{"formula": "amorphous InGaZnO4", "case": "Ga atom (bonded to 5 O; to 4 O without the defect; 3.17 Å from the defect) at an O vacancy (charge 0; the missing O was bonded to 2 Ga and 1 Zn; nearest metals Ga at 1.1 Å, Zn at 2.1 Å, Ga at 2.8 Å, Ga at 3.0 Å and Ga at 3.2 Å)", "xc": "HSE06 on r²SCAN geometries", "remark": "such values missed their lab check; a learned potential made the glass", "quadrupole coupling C_Q of ⁷¹Ga [MHz]": -12.9}